trigonal intermetallic ZnBi2 (P-3m1), shear strain of +3.6% between the [1-100] and [0001] directions
functional: DFT-HSE06
remark: doubtful: the cells may differ in a second way, such as a distortion that only some of them made, so their differences needn't come from the stated change
average DOS within approximately ±0.2 eV of the Fermi level: 0.311 states/eV per atom

Pt2Mo-type VNi2, +3.6% biaxial strain in (001), no Poisson relaxation
functional: DFT-r2SCAN
average DOS within approximately ±0.2 eV of the Fermi level: 0.939 states/eV per atom
average v_F: 3.270 10⁵ m/s
half-trace of the in-plane stress tensor (compression negative): 16.33 GPa

tetragonal GeSe (germanium selenide) (I4/mmm)
functional: DFT (LDA)
average DOS within approximately ±0.2 eV of the Fermi level: 0.076 states/eV per atom

trigonal TiCrAlC (titanium chromium aluminum carbide) (P-3m1)
functional: WC
average DOS within approximately ±0.2 eV of the Fermi level: 0.469 states/eV per atom

hexagonal intermetallic NiAuPd3Al (P-6m2), at the lattice parameters of NiAuPd3In
functional: DFT-HSE06
average DOS within approximately ±0.2 eV of the Fermi level: 0.276 states/eV per atom

tetragonal intermetallic VRe8 (I4/mmm), at the lattice parameters of VW8
functional: DFT-r2SCAN
average DOS within approximately ±0.2 eV of the Fermi level: 0.971 states/eV per atom

hexagonal V2GaGe (vanadium gallium germanide) (P6_3/mmc)
functional: AM05
remark: doubtful
average DOS within approximately ±0.2 eV of the Fermi level: 0.909 states/eV per atom

Ta2Cu3 (I4/mmm)
functional: DFT-r2SCAN
average DOS within approximately ±0.2 eV of the Fermi level: 0.789 states/eV per atom